With TM, we obtain for C8La (P6/mmm) a density of electronic states g(E) within roughly 0.2 eV on either side of the Fermi level of 0.192 states/eV per atom. Calculations on a neutral Li interstitial in RbCl2F (P4/mmm) (32-atom cell) with r²SCAN+rVV10 yield a total spin moment m_s of the cell of 1 μ_B and a highest spin moment of any atom of 0.410 μ_B. With PBEsol, we obtain for a neutral H interstitial in RbCuCl3 (C2/c) (40-atom cell) a total spin moment m_s of the cell of 7 μ_B and a highest spin moment of any atom of 0.501 μ_B. Calculations on the (001) surface of NiO3Sr (Pnma) (5.3 Å film) with PBEsol yield an ionization potential of 5.16 eV.